Computed values

- GeSb2Se4 (R3m), sheet, 1 layer: r2SCAN (remark: doubtful: it includes the strain energy of another functional's geometry) formation energy from the elements -0.21 eV/atom
- ordered AlP0.25As0.5Sb0.25 (P-42m, No. 111), neutral arsenic antisite on the antimony site (As_Sb), 64-atom cell: mBJ calculated largest E_g near the Fermi energy 1.429 eV, calculated energy of the lowest unoccupied state relative to the highest occupied state 1.429 eV
- Mo2SeTe3 (P3m1), Cl substituting for Te (site 1 of 3), 1 in 12: optB88-vdW (remark: doubtful: it includes the strain energy of another functional's geometry) substitutional energy -0.57 eV
- ordered NiGe0.5Si0.5 (P2_1/m, No. 11), (010) facet, 5.1 Å film: optB86b-vdW DOS within ~0.2 eV of E_F 0.538 states/eV per atom
- ordered ZnSi0.5Ge0.5N2 (P2_1, No. 4): PBE mass per unit volume 5.089 g/cm3, ⟨d_NN⟩ 1.837 Å, a-axis length 5.413 Å, b-axis lattice constant 6.353 Å, lattice parameter c 5.459 Å, lattice parameter β (conventional cell) 91.82 °
- InGa2As3 (Imm2, No. 44): HSE06@PBE calculated energy gap 0.96 eV
- 2H-molybdenum(IV) telluride (P6_3/mmc, No. 194), 2D sheet, 3 layers: rev-vdW-DF2 cleavage energy 0.37 J/m²
- Sc3RuC4 (Immm): r2SCAN DOS within ~0.2 eV of E_F 0.322 states/eV per atom
- PbPd2As2 (P4/nmm, No. 129): PBEsol (remark: doubtful: it includes the strain energy of another functional's geometry) formation energy from the elements -0.26 eV/atom
- MnAl (manganese aluminum) (P4/mmm, No. 123), (110) facet, 11.6 Å film: LDA (remark: doubtful: it includes the strain energy of another functional's geometry) surface energy σ 2.31 J/m²
- Ta2PdSe6 (C2/m, No. 12), neutral selenium vacancy (V_Se) (site 3 of 3), 27-atom cell: rev-vdW-DF2 average outward displacement of the defect's nearest neighbors 0.054 Å, displacement d_max of the most displaced host atom 0.119 Å
- Al2NP (R3m, No. 160), (11-20) facet, 5.2 Å film: HSE06 calculated direct gap E_g,dir 1.688 eV
- Nb2VCN2 (I4/mmm, No. 139): WC DOS within ~0.4 eV of E_F 0.554 states/eV per atom
- ordered HfSn0.5Si0.25Ge0.25O4 (P-4m2, No. 115): r2SCAN effective mass of electrons 0.50 mₑ
- ordered Hf0.5Ti0.5O2 (P2_1/m, No. 11): PBEsol a-axis length 5.619 Å, b-axis lattice constant 3.347 Å, lattice parameter c 7.189 Å
- Na4OBr2 (I4/mmm, No. 139), (001) facet, 21.8 Å film: HSE06@PBE (remark: doubtful: the cell may not be fully relaxed) electron affinity χ 1.65 eV